HSE06-D3(BJ)//r2SCAN+rVV10 gives the etch step (*Si)2(*SiF)SiF + Br(g) → (*Si)2SiBrF + *SiF• (Br• breaking the Si-Si dimer bond) on Si(100)-(2×1):F with one F on each dimer atom (simulation cell with a 1.18 nm² cross-section parallel to the surface) (remark: not checked against measurements; without the halogen atom's spin-orbit coupling) a reaction energy relative to the separated reactants of -1.70 eV.
r2SCAN molecular dynamics gives the O knock-on in InGaZnO4 (layered, Ga/Zn-ordered structure, axes b < a < c, bonded to 3 In and 1 Zn, 182-atom cell at 0 K, kicked about 3° off [001], 60° from pointing at a bonded neighbour, on a line that passes 1.7 Å from the Zn atom 4.1 Å ahead, one trajectory after a recoil of 14.3 eV) (remark: may be off, as a trajectory didn't conserve energy well) a PKA kinetic energy at t = 314.17 fs of 0.01 eV and a PKA kinetic energy at t = 467.92 fs of 0.01 eV.
r2SCAN molecular dynamics predicts that the recoil ejection of GaF from the surface of F/H-terminated GaN(10-10) surface, with one F atop every topmost Ga and one H atop every topmost N (11.17 eV center-of-mass recoil of GaF along the outward normal, with its Ga atom 1.60 Å below the highest atom and 3 Ga-N bonds to the substrate, cell area 0.99 nm², T = 0 K, one trajectory) has a m(GaF) within the atomic spheres at t = 11.8 fs of 0.00 μB, a m(GaF) within the atomic spheres at t = 22.3 fs of 0.00 μB, a m(GaF) within the atomic spheres at t = 35.8 fs of 0.00 μB, a m(GaF) within the atomic spheres at t = 53.8 fs of 0.00 μB, a m(GaF) within the atomic spheres at t = 77.8 fs of 0.20 μB and a m(GaF) within the atomic spheres at t = 115.3 fs of 0.23 μB.
r2SCAN predicts that the hydrogen-sulfur pair (H_i–S_O) in monoclinic HfO2 in P21/c (3-fold Hf-coordinated O site, mean distance 2.08 Å, total magnetic moment 0 μB for q = +3 and 1 μB for q = +2) (remark: it has rearranged away from the named sites; one charge is never the lowest (negative U); the host also self-traps holes; such barriers missed their lab check, and real ones can be far lower) has a classical hole-capture energy barrier from the crossing of the configuration-coordinate curves, initial charge +2 of 0.10 eV and a ΔEb for h⁺ capture (Marcus), initial charge state +2 of 0.06 eV.
r2SCAN molecular dynamics gives one impact of a neutral 50 eV Ar atom on clean MgO(100) surface (incident normally, aim point 0.1 Å from the uppermost atom, O, path passing top-level O at 0.09 Å and Mg 2.1 Å below the top at 0.10 Å, slab at 0 K) (remark: one trajectory, not a mean) a max. Ar depth relative to the highest host atom (positive below, negative above) of 0.25 Å, a projectile–Mg distance of closest approach of 1.96 Å, a projectile–O distance of closest approach of 1.36 Å, a largest kinetic energy acquired by a recoiling Mg atom of the target of 19.32 eV and a largest kinetic energy acquired by a recoiling O atom of the target of 14.24 eV.
r2SCAN gives an O atom (neighbours Ga at 1.81 Å (which has 4 O), Ga at 1.87 Å (5 O), Ga at 2.01 Å (5 O); 2.74 Å from the defect) at an O vacancy with one H 2.1 Å away (charge 0; as H on metal; the missing O was bonded to 2 Ga; the metals nearest to the vacant site are Ga at 1.2 Å, Ga at 2.2 Å, Ga at 3.2 Å, Ga at 3.5 Å and Ga at 3.5 Å) in amorphous Ga2O3 (remark: a learned potential made the glass; this form is never the stable one in HSE06) a s-orbital spin population in the atom's PAW sphere of 0.004 electrons and a p spin population ρp inside the atom's PAW sphere of 0.028 electrons.
HSE06 predicts that an O vacancy with added H near the interface of SiO2 on relaxed Si0.5Ge0.5(001) (0.0 Å into the a-SiO2 from interface 1) (remark: one site in one model; not checked against measurements) has a dissociation energy for release of a free H atom, defect charge q = 0 in both initial and final states of 1.01 eV, a dissociation energy for release of a free H atom, defect charge q = -1 in both initial and final states of 4.22 eV, a binding energy with respect to free atomic hydrogen (positive if favorable) for a Fermi level at the Si0.5Ge0.5 valence band edge of 1.60 eV, a H binding energy Eb (free-atom reference, positive if bound, EF at Si0.5Ge0.5 midgap) of 1.31 eV and a binding energy relative to an isolated H atom with the Fermi level at the conduction band minimum of Si0.5Ge0.5 (positive = bound) of 1.77 eV.
HSE06 predicts that an N vacancy near the interface of amorphous Al2O3 on amorphous Si3N4 (5.2 Å into the amorphous Si3N4 from interface 2, at a site bonded to 3 Si) (remark: one site in one model; the defect moves or rebonds away from this site; its rebonding leaves an atom further out short of a bond; not converged with the cell's size; this method missed its lab check) has an E(+3/-1) − EV, with EV of amorphous Si3N4 of 2.50 eV, a conduction band minimum of amorphous Si3N4 minus the (+3/-1) charge transition level of 1.95 eV, an E(+3/-1) − EV, with EV of amorphous Al2O3 of 4.62 eV and a conduction band minimum of amorphous Al2O3 minus the (+3/-1) charge transition level of 0.82 eV.
HSE06 gives an yttrium substitutional on zirconium in zircon (ZrSiO4) (charge 0, spin 1/2, about C1 symmetry, nucleus: Si with 4 O at 1.61 to 1.66 Å, 2.93 Å from the atom with the most spin) (remark: the defect's images may have set the spin's place; the isotropic part lacks core polarization) a ²⁹Si a_iso of 12.9 MHz and a b(²⁹Si) (A∥ = a + 2b) of -0.55 MHz.
DD-r2SCAN predicts that C on O's site next to interstitial H in HfZrO4 in Pc (on the O site with 1 Hf + 2 Zr neighbours at a mean 2.11 Å, net spin 0 μB at charge +1 and 1 μB at charge 0) (remark: a lower electronic state was found; one charge is never the lowest (negative U); such values missed their lab check) has a reorganization energy in charge state +1, from the optimized geometry of charge state 0 of 2.56 eV.
r2SCAN predicts that an H atom (neighbours Zn at 1.61 Å (which has 3 O); nearest O at 2.55 and 2.81 Å; H at 1.59 Å) at two interstitial H from a split H2 (charge 0; as one H on metal and a hydroxyl; the metals nearest to either H are Zn at 1.6 Å, Zn at 2.5 Å, In at 2.6 Å, In at 2.6 Å and In at 2.8 Å) in amorphous 1:1:2 indium-gallium-zinc oxide (remark: such values missed their lab check, which had only other elements; a learned potential made the glass) has a C_Q (e²qQ/h) of ²H of 0.051 MHz and an electric field gradient asymmetry parameter of 0.26.
HSE06 gives the carbon-carbon pair (C_N–C_B) in cubic BN in F-43m (minimum-energy configuration at every charge state) (remark: not checked against measurements) a relaxation volume in charge state +1 with the Fermi level at the valence band maximum of 0.6 Å^3, a relaxation volume ΔV_rel of the +1 charge state, Fermi energy at the conduction band edge of 1.2 Å^3, a min. slope of formation energy vs. (001) biaxial tensile strain across orientational variants of the defect, q = +1, EF = VBM of -59 meV/%, a (dE_f/dε_∥)_max over orientations, (001) biaxial strain, tension positive, q = +1, EF = E_VBM of -8 meV/%, a dE_f/dε for uniaxial stress ∥ [110] (ε > 0 in tension, q = +1, EF = E_VBM, min. over orientations) of -31 meV/% and an upper limit over orientations of the formation energy vs. tensile strain slope, uniaxial stress along [110], charge +1, Fermi energy at the valence band edge of 10 meV/%.
PBEsol predicts that H atom adsorption on the (111) surface of cubic Rh in Fm-3m (unreconstructed vicinal (332), close-packed B-type steps (triangular microfacet), terrace width 12.3 Å, one H per 8.0 Å of step length, H in an fcc site at the step, bound to 2 step-edge and 1 terrace Rh) (remark: converged only to about 0.04 eV) has a WF shift vs. the pristine surface of 0.05 eV.
r2SCAN+rVV10 predicts that the reaction O(surface) + 2 HF(g) → 2 F(surface) + H2O(g) on reconstructed fluorinated rutile TiO2(110) with terminal and bridging F, after replacing 3.5 O per nm² by 2 F each (simulation cell with a 1.15 nm² cross-section parallel to the surface) (remark: not checked against measurements; a rebuilt layer, which a real surface needn't reach; sensitive to the slab's thickness) has a mean differential reaction energy over the range from zero to this coverage of -1.10 eV.
HSE06 predicts that an O vacancy near the o-HfO2(100)/a-Al2O3 interface (a-Al2O3 side, 5.1 Å from interface 2, site with 3 Al nearest neighbors) (remark: one site in one model; a metastable level; this method missed its lab check) has a (+1/0) charge transition level above the VBM of orthorhombic HfO2 of 3.24 eV, a (+1/0) transition level below the conduction band minimum of orthorhombic HfO2 of 2.79 eV, an E(+1/0) − EV, with EV of amorphous Al2O3 of 2.89 eV and a conduction band minimum of amorphous Al2O3 minus the (+1/0) charge transition level of 2.55 eV.
PBEsol on r2SCAN geometries gives vacancy-mediated hafnium diffusion in orthorhombic Mo2C in Pbcn (Mo-site substitution plus Mo vacancy, a < c < b cell convention) (remark: not checked against measurements; activation energies built on it missed their lab check) an activation energy for migration within the (010) plane of 2.77 eV, an upper bound on the barrier to 3D long-range migration, Em of 2.79 eV and a maximum saddle-point energy of the dopant-moving jumps, with the lowest dopant–vacancy pair as zero of 1.89 eV.